Calculated properties

According to r2SCAN meta-GGA, HfPt5Al (P4/mmm) has an enthalpy of formation of -1.04 eV per atom. Measurements on BaO (Fm-3m) find a formation enthalpy of -133.4 kcal/mol (heat of oxidation per mole of metal). At the r2SCAN+rVV10 level, B8 barium monoxide shows an enthalpy of formation of -2.71 eV per atom. According to r2SCAN meta-GGA, Al₄Cu₃SbSe₆ (No. 146) has an enthalpy of formation of -0.68 eV per atom. At the r2SCAN+U level, CuNiAsO4 (P-1) shows an enthalpy of formation of -1.19 eV per atom. According to r2SCAN meta-GGA, Zr5N6 (P63/mmc) has an enthalpy of formation of -1.63 eV per atom. At the r2SCAN meta-GGA level, Hg₂V₂C (No. 164) shows an enthalpy of formation of -0.27 eV per atom. At the r2SCAN meta-GGA level, NbTaS (No. 129) shows an enthalpy of formation of -0.77 eV per atom. At the r2SCAN+rVV10 level, HfCuKTe₃ (No. 63) shows an enthalpy of formation of -0.90 eV per atom. According to r2SCAN meta-GGA, CuGa2Al2Sb3Te2 (I-4m2) has an enthalpy of formation of -0.31 eV per atom. At the r2SCAN meta-GGA level, AlCu₅NiKAs₂ (No. 160) shows an enthalpy of formation of -0.26 eV per atom. According to r2SCAN meta-GGA, TcMo₁₆Zn₆LiO₅₆ (No. 1) has an enthalpy of formation of -1.96 eV per atom. At the r2SCAN meta-GGA level, Ti₃₅Hf₁₂P (No. 38) shows an enthalpy of formation of -0.01 eV per atom. At the DFT (PBEsol) level, Tm6AgTe2 (P-62m) shows an enthalpy of formation of -0.66 eV per atom. According to r2SCAN meta-GGA, Cu₂₄AsSe₆S₅ (No. 1) has an enthalpy of formation of -0.14 eV per atom. According to r2SCAN meta-GGA, W₁₀Ba₁₃O₃₉ (No. 166) has an enthalpy of formation of -2.82 eV per atom. At the r2SCAN+rVV10 level, MgNiIn4Al4F30 (P-1) shows an enthalpy of formation of -3.18 eV per atom. According to r2SCAN+rVV10, NbZr₂Te₃ (No. 189) has an enthalpy of formation of -0.77 eV per atom. At the r2SCAN meta-GGA level, Li8Ti12B32F (R3m) shows an enthalpy of formation of -0.93 eV per atom. At the r2SCAN meta-GGA level, yttrium oxyborate (No. 62) shows an enthalpy of formation of -3.53 eV per atom. According to r2SCAN meta-GGA, Ti₄Ga₂O₉ (No. 15) has an enthalpy of formation of -2.83 eV per atom. According to r2SCAN+rVV10, Li8Ca2Cu19 (P-3m1) has an enthalpy of formation of 0.01 eV per atom. According to r2SCAN+rVV10, Ca2SnS4 (Pnma) has an enthalpy of formation of -1.62 eV per atom. According to r2SCAN+rVV10, Sc₃SbTe₃ (No. 214) has an enthalpy of formation of -1.34 eV per atom. At the r2SCAN meta-GGA level, B20 SnRh shows an enthalpy of formation of -0.46 eV per atom.